Fe3Co [Cmmm] by r²SCAN -> density of states within about 0.2 eV of the Fermi level 0.441 states/eV per atom, mean Fermi velocity 4.996 10⁵ m/s, spin polarisation near the Fermi level -41.25 %, largest spin moment on one atom 2.808 μB
Ga [Cmce], (010) surface, 15.3 Å film by r2SCAN+D3(BJ) (remark: doubtful) -> density of states within about 0.2 eV of the Fermi level 0.465 states/eV per atom
tungsten carbide [Cmcm] by GGA-PBE -> density of states within about 0.2 eV of the Fermi level 0.426 states/eV per atom, mean Fermi velocity 7.066 10⁵ m/s
CoNiSi4 [I41/amd], (110) surface, 7.6 Å film by GGA-PBE -> density of states within about 0.2 eV of the Fermi level 0.396 states/eV per atom
α′-Ag3In (111), film 4.8 angstroms in thickness by LDA (remark: doubtful) -> density of states within about 0.2 eV of the Fermi level 0.189 states/eV per atom
W2GeSi [P-6m2], (11-20) surface, 7.8 Å film by r²SCAN -> density of states within about 0.2 eV of the Fermi level 0.639 states/eV per atom
C54 titanium disilicide (001) [Fddd], film 6.4 angstroms in thickness by WC -> density of states within about 0.2 eV of the Fermi level 0.923 states/eV per atom
Co2PtNi2 (11-20) [R3m], film 7.7 angstroms in thickness by GGA-PBE -> density of states within about 0.2 eV of the Fermi level 1.310 states/eV per atom, spin polarisation near the Fermi level -72.97 %, largest spin moment on one atom 1.968 μB